{"compound": "orthorhombic Cu2Y3GdO8", "space_group": "Amm2, #38", "method": "GGA-PBEsol", "cell volume per atom [Å3/atom]": 12.2}
{"compound": "tetragonal GaNi9Sc2", "space_group": "P4/mmm, #123", "system": "+1.2% (001) biaxial strain", "method": "HSEsol", "remark": "doubtful", "strain energy per atom [meV atom⁻¹]": 2.116, "half-trace of the in-plane stress tensor (compression negative) [GPa]": 2.359}
{"compound": "triclinic GaInLi2Se2Te2", "space_group": "P1, #1", "method": "GGA-PBEsol", "computed smallest valence-to-conduction band gap at the same k-point [eV]": 0.317}
{"compound": "monoclinic Pt3Si", "space_group": "C2/m, #12", "system": "+0.75% (001) biaxial strain", "method": "HSE", "density of electronic states g(E) within roughly 0.2 eV on either side of the Fermi level [states/eV per atom]": 0.142}
{"compound": "Zr5S4", "space_group": "I4/m", "system": "at 20 GPa", "method": "r²SCAN", "a [Å]": 9.590, "c [Å]": 3.399, "mass per unit volume [g cm⁻³]": 6.208, "average nearest-neighbor distance ⟨dNN⟩ [Å]": 2.570, "shortest S–neighbor distance in the first coordination shell [Å]": 2.552, "distance from sulfur to the furthest atom in its first coordination sphere [Å]": 2.708}
{"compound": "tetragonal NiPb2O3F", "space_group": "P4/nmm, #129", "method": "r²SCAN", "magnetization M [μB per atom]": 0.15}
{"compound": "cubic MnMoAs", "space_group": "P-43m, #215", "method": "r²SCAN", "a [Å]": 5.688, "mass per unit volume [g cm⁻³]": 8.152, "average nearest-neighbor distance ⟨dNN⟩ [Å]": 2.436, "shortest Mn–neighbor distance in the first coordination shell [Å]": 2.382, "distance from manganese to the furthest atom in its first coordination sphere [Å]": 2.544}
{"compound": "orthorhombic AlInPAs", "space_group": "Pmm2, #25", "system": "3 GPa", "method": "GGA-PBEsol", "lowest optical phonon frequency at Γ (imaginary shown as negative) [cm-1]": 69.26}